Calculated properties

[r²SCAN+rVV10] Ba4MgRh2Cu (P-6m2): electric field gradient Vzz at Mg = 2.10 ×10²¹ V/m², ηQ(Mg) = 0.00, Mg NQCC (absolute value) = 10.1 MHz, maximum magnesium nuclear quadrupole resonance (NQR) frequency = 3.03 MHz, electric field gradient Vzz at Cu = 5.29 ×10²¹ V/m², ηQ(Cu) = 0.00
[DFT (r2SCAN)] NbPd6Au5 (Cmmm): electric field gradient Vzz at Nb = 1.50 ×10²¹ V/m², ηQ(Nb) = 0.69, Nb NQCC (absolute value) = 11.6 MHz, maximum niobium nuclear quadrupole resonance (NQR) frequency = 1.86 MHz
[DFT (r2SCAN)] 2H-AgInO2 (P63/mmc): electric field gradient Vzz at O = 2.67 ×10²¹ V/m², ηQ(O) = 0.00, O NQCC (absolute value) = 1.65 MHz, maximum oxygen nuclear quadrupole resonance (NQR) frequency = 0.496 MHz
[r²SCAN+rVV10] C5H4ClNO (Fdd2): electric field gradient Vzz at O = 14.7 ×10²¹ V/m², ηQ(O) = 0.46, O NQCC (absolute value) = 9.09 MHz, maximum oxygen nuclear quadrupole resonance (NQR) frequency = 2.63 MHz, electric field gradient Vzz at N = -7.98 ×10²¹ V/m², ηQ(N) = 0.08
[r²SCAN+rVV10] AgSbTe2 (R-3m): electric field gradient Vzz at Te = 1.10 ×10²¹ V/m², ηQ(Te) = 0.00
[r²SCAN+U] WP4O12 (C2/m): electric field gradient Vzz at W = 24.6 ×10²¹ V/m², ηQ(W) = 0.57
[DFT (r2SCAN)] BaAgAl (P21/c): electric field gradient Vzz at Ba = -2.77 ×10²¹ V/m², ηQ(Ba) = 0.92, Ba NQCC (absolute value) = 15.8 MHz, maximum barium nuclear quadrupole resonance (NQR) frequency = 8.97 MHz, electric field gradient Vzz at Ag = 16.2 ×10²¹ V/m², ηQ(Ag) = 0.09
[DFT (r2SCAN)] Ti3Fe2Sn3 (P-62m): electric field gradient Vzz at Ti = 4.21 ×10²¹ V/m², ηQ(Ti) = 0.14, Ti NQCC (absolute value) = 25.1 MHz, maximum titanium nuclear quadrupole resonance (NQR) frequency = 5.38 MHz, electric field gradient Vzz at Fe = -1.40 ×10²¹ V/m², ηQ(Fe) = 0.00
[DFT (r2SCAN)] Cs2PdH6 (Fm-3m): electric field gradient Vzz at Cs = 0.00 ×10²¹ V/m², electric field gradient Vzz at Pd = 0.00 ×10²¹ V/m², electric field gradient Vzz at H = 1.09 ×10²¹ V/m², ηQ(H) = 0.00, H NQCC (absolute value) = 0.076 MHz, maximum hydrogen nuclear quadrupole resonance (NQR) frequency = 0.057 MHz
[r²SCAN+rVV10] C5H6Cl3GeN (P21/c): electric field gradient Vzz at N = 1.59 ×10²¹ V/m², ηQ(N) = 0.88, N NQCC (absolute value) = 0.783 MHz, maximum nitrogen nuclear quadrupole resonance (NQR) frequency = 0.760 MHz, electric field gradient Vzz at Ge = -10.6 ×10²¹ V/m², ηQ(Ge) = 0.08
[DFT (r2SCAN)] Fe6GaGe (P4/mmm): electric field gradient Vzz at Ga = -1.41 ×10²¹ V/m², ηQ(Ga) = 0.00, Ga NQCC (absolute value) = 5.84 MHz, maximum gallium nuclear quadrupole resonance (NQR) frequency = 2.92 MHz, electric field gradient Vzz at Ge = -1.11 ×10²¹ V/m², ηQ(Ge) = 0.00
[r²SCAN+rVV10] C8H12ClN3O (P-1): electric field gradient Vzz at O = 16.7 ×10²¹ V/m², ηQ(O) = 0.75, O NQCC (absolute value) = 10.4 MHz, maximum oxygen nuclear quadrupole resonance (NQR) frequency = 2.86 MHz, electric field gradient Vzz at Cl = -3.19 ×10²¹ V/m², ηQ(Cl) = 0.28
[DFT (r2SCAN)] Sr2IrIn (Amm2): electric field gradient Vzz at In = 15.9 ×10²¹ V/m², ηQ(In) = 0.24, In NQCC (absolute value) = 297 MHz, maximum indium nuclear quadrupole resonance (NQR) frequency = 49.2 MHz
[DFT (r2SCAN)] Ce3CdAlS7 (P63): electric field gradient Vzz at Cd = 1.33 ×10²¹ V/m², ηQ(Cd) = 0.00, electric field gradient Vzz at Al = -0.33 ×10²¹ V/m², ηQ(Al) = 0.00, Al NQCC (absolute value) = 1.16 MHz, maximum aluminum nuclear quadrupole resonance (NQR) frequency = 0.349 MHz
[DFT (r2SCAN)] Ta2Pd3S8 (Pbam): electric field gradient Vzz at Ta = -18.4 ×10²¹ V/m², ηQ(Ta) = 0.37, Ta NQCC (absolute value) = 1410 MHz, maximum tantalum nuclear quadrupole resonance (NQR) frequency = 298 MHz
[r²SCAN+rVV10] LaIn2GaI6 (R3): electric field gradient Vzz at La = 1.21 ×10²¹ V/m², ηQ(La) = 0.00, La NQCC (absolute value) = 6.00 MHz, maximum lanthanum nuclear quadrupole resonance (NQR) frequency = 1.29 MHz, electric field gradient Vzz at Ga = 0.74 ×10²¹ V/m², ηQ(Ga) = 0.00
[DFT (r2SCAN)] Ti2Nb5Mo4 (C2/m): electric field gradient Vzz at Ti = -0.76 ×10²¹ V/m², ηQ(Ti) = 0.75, Ti NQCC (absolute value) = 4.56 MHz, maximum titanium nuclear quadrupole resonance (NQR) frequency = 0.919 MHz
[r²SCAN+rVV10] CdZnSn2As4 (I-4): electric field gradient Vzz at Cd = -0.26 ×10²¹ V/m², ηQ(Cd) = 0.00, electric field gradient Vzz at Zn = 0.61 ×10²¹ V/m², ηQ(Zn) = 0.00, Zn NQCC (absolute value) = 1.81 MHz, maximum zinc nuclear quadrupole resonance (NQR) frequency = 0.542 MHz
[r²SCAN+U] RbNb3VCl11 (Pnma): electric field gradient Vzz at Rb = -1.15 ×10²¹ V/m², ηQ(Rb) = 0.51, Rb NQCC (absolute value) = 3.73 MHz, maximum rubidium nuclear quadrupole resonance (NQR) frequency = 1.94 MHz, electric field gradient Vzz at V = 0.63 ×10²¹ V/m², ηQ(V) = 0.26
[DFT (r2SCAN)] SrInSn4 (F-43m): electric field gradient Vzz at Sr = 0.00 ×10²¹ V/m², electric field gradient Vzz at In = 0.00 ×10²¹ V/m², electric field gradient Vzz at Sn = 5.18 ×10²¹ V/m², ηQ(Sn) = 0.00
[r²SCAN+rVV10] Tl5PaTe5 (C2/m): electric field gradient Vzz at Pa = 31.5 ×10²¹ V/m², ηQ(Pa) = 0.25
[r²SCAN+rVV10] C11H11I2N5O4 (C2/c): electric field gradient Vzz at I = 176 ×10²¹ V/m², ηQ(I) = 0.03, I NQCC (absolute value) = 2921 MHz, maximum iodine nuclear quadrupole resonance (NQR) frequency = 876 MHz
[DFT (r2SCAN)] YZr2Al2 (P4/mbm): electric field gradient Vzz at Al = 2.17 ×10²¹ V/m², ηQ(Al) = 0.06, Al NQCC (absolute value) = 7.68 MHz, maximum aluminum nuclear quadrupole resonance (NQR) frequency = 2.30 MHz
[DFT (r2SCAN)] La2Ga3Ge4 (Cmce): electric field gradient Vzz at La = 1.97 ×10²¹ V/m², ηQ(La) = 0.46, La NQCC (absolute value) = 9.82 MHz, maximum lanthanum nuclear quadrupole resonance (NQR) frequency = 2.06 MHz